OH adsorbed on Si(100)-(2×1), with one OH and one H on each dimer, and every OH on the same side of the row (coverage 0.85 per nm², reacted: its O on 2 Si, inserted into a surface bond, and in the surface 1 Si-Si bond opened) was studied in RPBE-D3//r²SCAN+rVV10 (remark: not checked against measurements; electrons probably enter the slab's conduction band, so it's sensitive to the cell and method; other products may be lower), where its reactive adsorption energy relative to the gas-phase molecule (negative = exothermic) equals -2.55 eV.
ClF₃ on the bare ruthenium (0001) surface (coverage 0.99 per nm², reacted: split into Cl (on Ru) and 3 × F (on Ru), 3 Cl-F bonds opened) was studied in rev-vdW-DF2 (remark: the same calculation in r2SCAN+rVV10 missed its lab check), where its reactive adsorption energy relative to the gas-phase molecule (negative = exothermic) equals -9.48 eV.